| compound | space group | case | functional | remark | result |
|---|---|---|---|---|---|
| cobalt aluminide (CoAl) | Pm-3m, no. 221 | unsupported (110) film with a thickness of 0.8 nm, made, 4 atomic layers, with 8.9 F atoms/nm² adsorbed in an ordered layer on the top face, 300 K, current along [001] | RPBE on rescaled PBEsol geometries | not checked against measurements | ballistic conductance normalised to width 8.91 G₀/nm; specific ballistic conductance G_b/A 0.850 ×10¹⁵ S/m²; ballistic conductance per unit area relative to bulk 1.82; fraction of bulk conductivity at the same constant scattering time 1.23; ballistic conductance relative to the clean film along the same crystal direction 0.966 |
| molybdenum (Mo) | Im-3m, no. 229 | unsupported (110) film with a thickness of 2.9 nm, made, 13 atomic layers, with 7.1 H atoms/nm² adsorbed in an ordered layer on the top face, 300 K, current along [1-1-1] | r2SCAN | not checked against measurements | ballistic conductance normalised to width 42.7 G₀/nm; specific ballistic conductance G_b/A 1.14 ×10¹⁵ S/m²; ballistic conductance per unit area relative to bulk 0.947; fraction of bulk conductivity at the same constant scattering time 0.759; ballistic conductance relative to the clean film along the same crystal direction 0.920 |
| silver (Ag) | Fm-3m, no. 225 | unsupported (110) film with a thickness of 3.05 nm, made, 21 atomic layers, 300 K, current along [001] | RPBE on rescaled r²SCAN geometries | not checked against measurements | ballistic conductance normalised to width 28.5 G₀/nm; specific ballistic conductance G_b/A 0.706 ×10¹⁵ S/m²; ballistic conductance per unit area relative to bulk 0.858; fraction of bulk conductivity at the same constant scattering time 0.736 |
| copper (Cu) | Fm-3m, no. 225 | unsupported (100) film with a thickness of 0.72 nm, made, 4 atomic layers, with 7.8 O atoms/nm² adsorbed in an ordered layer on the top face, 300 K, current along [001] | r2SCAN | not checked against measurements | ballistic conductance normalised to width 6.68 G₀/nm; specific ballistic conductance G_b/A 0.724 ×10¹⁵ S/m²; ballistic conductance per unit area relative to bulk 0.654; fraction of bulk conductivity at the same constant scattering time 0.546; ballistic conductance relative to the clean film along the same crystal direction 0.645 |
| tungsten (W) | Im-3m, no. 229 | unsupported (110) film with a thickness of 1.12 nm, made, 5 atomic layers, 300 K, current along [1-1-1] | RPBE on rescaled r²SCAN geometries | not checked against measurements | ballistic conductance per unit width at E − E_F = -0.2 eV 15.6 G₀/nm; ballistic conductance per unit width at E − E_F = -0.1 eV 15.7 G₀/nm; ballistic conductance per unit width at E − E_F = +0.1 eV 18.4 G₀/nm; ballistic conductance per unit width at E − E_F = +0.2 eV 19.7 G₀/nm |
| iridium (Ir) | Fm-3m, no. 225 | unsupported (111) film with a thickness of 3.11 nm, made, 14 atomic layers, with 7.8 O atoms/nm² adsorbed in an ordered layer on the top face, 300 K, current along [1-21] | PBEsol on rescaled r²SCAN geometries | not checked against measurements | ballistic conductance normalised to width 59.7 G₀/nm; specific ballistic conductance G_b/A 1.49 ×10¹⁵ S/m²; ballistic conductance per unit area relative to bulk 0.738; fraction of bulk conductivity at the same constant scattering time 0.575; ballistic conductance relative to the clean film along the same crystal direction 0.882 |
| platinum (Pt) | Fm-3m, no. 225 | unsupported (100) film with a thickness of 2.94 nm, made, 15 atomic layers, 300 K, current along [011] | RPBE on rescaled PBEsol geometries | not checked against measurements | ballistic conductance normalised to width 62.7 G₀/nm; specific ballistic conductance G_b/A 1.62 ×10¹⁵ S/m²; ballistic conductance per unit area relative to bulk 0.807; fraction of bulk conductivity at the same constant scattering time 0.632 |
| gold (Au) | Fm-3m, no. 225 | unsupported (111) film with a thickness of 2.38 nm, made, 10 atomic layers, 300 K, current along [1-21] | RPBE on rescaled r²SCAN geometries | not checked against measurements | ballistic conductance normalised to width 25.2 G₀/nm; specific ballistic conductance G_b/A 0.806 ×10¹⁵ S/m²; ballistic conductance per unit area relative to bulk 0.964; fraction of bulk conductivity at the same constant scattering time 0.966 |
| molybdenum disilicide (MoSi2) | I4/mmm, no. 139 | unsupported (110) film with a thickness of 0.68 nm, made, 3 atomic layers, with 5.6 O atoms/nm² adsorbed in an ordered layer on the top face, 300 K, current along [1-1-1] | RPBE on rescaled r²SCAN geometries | not checked against measurements | ballistic conductance normalised to width 3.43 G₀/nm; specific ballistic conductance G_b/A 0.388 ×10¹⁵ S/m²; ballistic conductance per unit area relative to bulk 2.67; fraction of bulk conductivity at the same constant scattering time 1.64; ballistic conductance relative to the clean film along the same crystal direction 0.640 |
| niobium disilicide (NbSi2) | P6222, no. 180 | unsupported (0001) film with a thickness of 0.88 nm, made, 4 atomic layers, 300 K, current along [10-10] | RPBE on rescaled r²SCAN geometries | not checked against measurements | ballistic conductance normalised to width 6.90 G₀/nm; specific ballistic conductance G_b/A 0.604 ×10¹⁵ S/m²; ballistic conductance per unit area relative to bulk 1.76; fraction of bulk conductivity at the same constant scattering time 1.53 |
| nickel disilicide (NiSi2) | Fm-3m, no. 225 | unsupported (111) film with a thickness of 0.62 nm, made, 6 atomic layers, both faces Si-terminated and cut 0.78 Å above the next Ni layer, with 8 H atoms/nm² adsorbed in an ordered layer on the top face, 300 K, current along [1-21] | r2SCAN | not checked against measurements; magnetic here, unlike the bulk, perhaps spuriously | ballistic conductance per unit width at E − E_F = -0.2 eV 5.35 G₀/nm; ballistic conductance per unit width at E − E_F = -0.1 eV 4.68 G₀/nm; ballistic conductance per unit width at E − E_F = +0.1 eV 4.35 G₀/nm; ballistic conductance per unit width at E − E_F = +0.2 eV 3.96 G₀/nm |
| molybdenum phosphide (MoP) | P-6m2, no. 187 | unsupported (10-10) film with a thickness of 0.84 nm, made, 6 atomic layers, unlike faces with the top one P-terminated, with 9.7 Cl atoms/nm² adsorbed in an ordered layer on the top face, 300 K, current along [1-210] | PBEsol + non-self-consistent spin-orbit coupling on rescaled r²SCAN geometries | not checked against measurements; the adsorbed atoms are so close that they probably repel and overlap | ballistic conductance normalised to width 7.48 G₀/nm; specific ballistic conductance G_b/A 0.695 ×10¹⁵ S/m²; ballistic conductance per unit area relative to bulk 1.11; fraction of bulk conductivity at the same constant scattering time 0.675; ballistic conductance relative to the clean film along the same crystal direction 0.949 |
| TaP | I41md | free-standing 1.71 nm thick (001) film, 12 atomic layers, unlike faces with the top one Ta-terminated, 300 K, current along the more conductive in-plane <100> axis | RPBE on rescaled r²SCAN geometries | not checked against measurements; functionals differ widely on its moments | ballistic conductance normalised to width 8.05 G₀/nm; specific ballistic conductance G_b/A 0.362 ×10¹⁵ S/m²; ballistic conductance per unit area relative to bulk 7.18; fraction of bulk conductivity at the same constant scattering time 5.28; majority-spin fraction of the ballistic conductance 50 % |
| scandium trialuminide (Al3Sc) | Pm-3m, no. 221 | unsupported (111) film with a thickness of 4.95 nm, made, 21 atomic layers, 300 K, current along [10-1] | r2SCAN | not checked against measurements | ballistic conductance per unit width at E − E_F = -0.2 eV 27.7 G₀/nm; ballistic conductance per unit width at E − E_F = -0.1 eV 26.5 G₀/nm; ballistic conductance per unit width at E − E_F = +0.1 eV 25.1 G₀/nm; ballistic conductance per unit width at E − E_F = +0.2 eV 23.9 G₀/nm |
| WC | P-6m2 | free-standing 1.28 nm thick (0001) film, 9 atomic layers, both faces W-terminated, 300 K, current along [1-100] | RPBE on rescaled r²SCAN geometries | not checked against measurements | ballistic conductance per unit width at E − E_F = -0.2 eV 7.58 G₀/nm; ballistic conductance per unit width at E − E_F = -0.1 eV 7.24 G₀/nm; ballistic conductance per unit width at E − E_F = +0.1 eV 6.20 G₀/nm; ballistic conductance per unit width at E − E_F = +0.2 eV 5.91 G₀/nm |
| CoSi2 | Fm-3m | free-standing 4.91 nm thick (111) film, 48 atomic layers, both faces Si-terminated and cut 0.77 Å above the next Co layer, 300 K, current along [10-1] | PBEsol on rescaled r²SCAN geometries | not checked against measurements | ballistic conductance per unit width at E − E_F = -0.2 eV 51.9 G₀/nm; ballistic conductance per unit width at E − E_F = -0.1 eV 49.2 G₀/nm; ballistic conductance per unit width at E − E_F = +0.1 eV 44.5 G₀/nm; ballistic conductance per unit width at E − E_F = +0.2 eV 41.8 G₀/nm |
| rhodium metal (Rh) | Fm-3m, no. 225 | unsupported (100) film with a thickness of 1.14 nm, made, 6 atomic layers, with 6.9 H atoms/nm² adsorbed in an ordered layer on the top face, 300 K, current along [011] | PBEsol on rescaled r²SCAN geometries | not checked against measurements | ballistic conductance normalised to width 20.7 G₀/nm; specific ballistic conductance G_b/A 1.41 ×10¹⁵ S/m²; ballistic conductance per unit area relative to bulk 0.607; fraction of bulk conductivity at the same constant scattering time 0.432; ballistic conductance relative to the clean film along the same crystal direction 0.754 |
| Cu3Al | Pmmn | free-standing 0.21 nm thick (100) film, with the a axis shorter than b, 1 atomic layer, 300 K, current along [001] | PBEsol on rescaled r²SCAN geometries | not checked against measurements | ballistic conductance per unit width at E − E_F = -0.2 eV 3.84 G₀/nm; ballistic conductance per unit width at E − E_F = -0.1 eV 4.01 G₀/nm; ballistic conductance per unit width at E − E_F = +0.1 eV 4.30 G₀/nm; ballistic conductance per unit width at E − E_F = +0.2 eV 4.36 G₀/nm |
| ruthenium aluminide (RuAl) | Pm-3m, no. 221 | unsupported (110) film with a thickness of 0.63 nm, made, 3 atomic layers, with 7.9 F atoms/nm² adsorbed in an ordered layer on the top face, 300 K, current along [1-10] | r2SCAN | not checked against measurements | ballistic conductance normalised to width 5.04 G₀/nm; specific ballistic conductance G_b/A 0.617 ×10¹⁵ S/m²; ballistic conductance per unit area relative to bulk 0.453; fraction of bulk conductivity at the same constant scattering time 0.278; ballistic conductance relative to the clean film along the same crystal direction 0.718 |
| titanium aluminide (TiAl) | P4/mmm, no. 123 | unsupported (110) film with a thickness of 0.7 nm, made, indices of the four-atom cell, 5 atomic layers, both faces Al-terminated, 300 K, current along [1-10] | PBEsol on rescaled r²SCAN geometries | not checked against measurements; functionals differ widely on its moments | ballistic conductance per unit width at E − E_F = -0.2 eV 6.79 G₀/nm; ballistic conductance per unit width at E − E_F = -0.1 eV 7.25 G₀/nm; ballistic conductance per unit width at E − E_F = +0.1 eV 9.40 G₀/nm; ballistic conductance per unit width at E − E_F = +0.2 eV 10.0 G₀/nm |
| titanium disilicide (TiSi2) | Fddd, no. 70 | unsupported (001) film with a thickness of 0.64 nm, made, with a the shortest axis and c the longest, 3 atomic layers, 300 K, current along [1-10] | PBEsol on rescaled r²SCAN geometries | not checked against measurements | ballistic conductance per unit width at E − E_F = -0.2 eV 4.49 G₀/nm; ballistic conductance per unit width at E − E_F = -0.1 eV 4.54 G₀/nm; ballistic conductance per unit width at E − E_F = +0.1 eV 4.89 G₀/nm; ballistic conductance per unit width at E − E_F = +0.2 eV 5.28 G₀/nm |
| TiN | Fm-3m | free-standing 2.96 nm thick (100) film, 14 atomic layers, 300 K, current along [001] | RPBE on rescaled r²SCAN geometries | not checked against measurements | ballistic conductance per unit width at E − E_F = -0.2 eV 38.9 G₀/nm; ballistic conductance per unit width at E − E_F = -0.1 eV 39.9 G₀/nm; ballistic conductance per unit width at E − E_F = +0.1 eV 42.5 G₀/nm; ballistic conductance per unit width at E − E_F = +0.2 eV 43.9 G₀/nm |
| tantalum (Ta) | Im-3m, no. 229 | unsupported (111) film with a thickness of 0.67 nm, made, 7 atomic layers, 300 K, current along [10-1] | PBEsol on rescaled r²SCAN geometries | not checked against measurements; functionals differ widely on its moments | ballistic conductance normalised to width 5.88 G₀/nm; specific ballistic conductance G_b/A 0.687 ×10¹⁵ S/m²; ballistic conductance per unit area relative to bulk 0.383; fraction of bulk conductivity at the same constant scattering time 0.178 |
| AlPt | P213, no. 198 | unsupported (100) film with a thickness of 0.73 nm, made, 6 atomic layers, both faces Al/Pt-terminated and cut 0.92 Å above the next Al/Pt layer, 300 K, current along the more conductive in-plane <100> axis | PBEsol on rescaled r²SCAN geometries | not checked against measurements | ballistic conductance normalised to width 4.60 G₀/nm; specific ballistic conductance G_b/A 0.489 ×10¹⁵ S/m²; ballistic conductance per unit area relative to bulk 2.34; fraction of bulk conductivity at the same constant scattering time 2.10 |
| osmium (Os) | P63/mmc, no. 194 | unsupported (11-20) film with a thickness of 0.41 nm, made, 3 atomic layers, 300 K, current along [0001] | PBEsol + non-self-consistent spin-orbit coupling on rescaled r²SCAN geometries | not checked against measurements; functionals differ widely on its moments | ballistic conductance per unit width at E − E_F = -0.2 eV 5.64 G₀/nm; ballistic conductance per unit width at E − E_F = -0.1 eV 6.48 G₀/nm; ballistic conductance per unit width at E − E_F = +0.1 eV 7.11 G₀/nm; ballistic conductance per unit width at E − E_F = +0.2 eV 7.48 G₀/nm |
| cobalt monosilicide (CoSi) | P213, no. 198 | unsupported (110) film with a thickness of 0.62 nm, made, 12 atomic layers, both faces Si-terminated and cut 0.58 Å above the next Co/Si layer, 300 K, current along [1-10] | PBEsol on rescaled r²SCAN geometries | not checked against measurements; functionals differ widely on its moments | ballistic conductance normalised to width 3.15 G₀/nm; specific ballistic conductance G_b/A 0.394 ×10¹⁵ S/m²; ballistic conductance per unit area relative to bulk 5.18; fraction of bulk conductivity at the same constant scattering time 5.51; majority-spin fraction of the ballistic conductance 71 % |
| AlIr | Pm-3m, no. 221 | unsupported (111) film with a thickness of 1.12 nm, made, 13 atomic layers, both faces Al-terminated, 300 K, current along [1-21] | PBEsol + non-self-consistent spin-orbit coupling on rescaled r²SCAN geometries | not checked against measurements | ballistic conductance normalised to width 6.99 G₀/nm; specific ballistic conductance G_b/A 0.483 ×10¹⁵ S/m²; ballistic conductance per unit area relative to bulk 1.56; fraction of bulk conductivity at the same constant scattering time 1.15 |
| NiAl | Pm-3m | free-standing 3.04 nm thick (110) film, 15 atomic layers, 300 K, current along [1-10] | r2SCAN | not checked against measurements | ballistic conductance normalised to width 35.0 G₀/nm; specific ballistic conductance G_b/A 0.894 ×10¹⁵ S/m²; ballistic conductance per unit area relative to bulk 0.870; fraction of bulk conductivity at the same constant scattering time 0.775 |
| RuSi | Pm-3m | free-standing 1.09 nm thick (111) film, 13 atomic layers, both faces Si-terminated, 300 K, current along [1-21] | PBEsol on rescaled r²SCAN geometries | not checked against measurements | ballistic conductance normalised to width 7.22 G₀/nm; specific ballistic conductance G_b/A 0.512 ×10¹⁵ S/m²; ballistic conductance per unit area relative to bulk 1.13; fraction of bulk conductivity at the same constant scattering time 0.813 |
| niobium (Nb) | Im-3m, no. 229 | unsupported (100) film with a thickness of 1.16 nm, made, 7 atomic layers, 300 K, current along [001] | r2SCAN | not checked against measurements | ballistic conductance normalised to width 17.3 G₀/nm; specific ballistic conductance G_b/A 1.16 ×10¹⁵ S/m²; ballistic conductance per unit area relative to bulk 0.606; fraction of bulk conductivity at the same constant scattering time 0.480 |
| Ru | P63/mmc | free-standing 2.99 nm thick (0001) film, 14 atomic layers, with 7.9 O atoms/nm² adsorbed in an ordered layer on the top face, 300 K, current along [11-20] | r2SCAN | not checked against measurements; a slightly lower magnetic state may exist | ballistic conductance per unit width at E − E_F = -0.2 eV 48.4 G₀/nm; ballistic conductance per unit width at E − E_F = -0.1 eV 48.8 G₀/nm; ballistic conductance per unit width at E − E_F = +0.1 eV 50.6 G₀/nm; ballistic conductance per unit width at E − E_F = +0.2 eV 51.4 G₀/nm |
| RhAl | Pm-3m | free-standing 4 nm thick (110) film, 19 atomic layers, 300 K, current along [1-10] | PBEsol on rescaled r²SCAN geometries | not checked against measurements | ballistic conductance per unit width at E − E_F = -0.2 eV 18.0 G₀/nm; ballistic conductance per unit width at E − E_F = -0.1 eV 18.1 G₀/nm; ballistic conductance per unit width at E − E_F = +0.1 eV 21.0 G₀/nm; ballistic conductance per unit width at E − E_F = +0.2 eV 24.7 G₀/nm |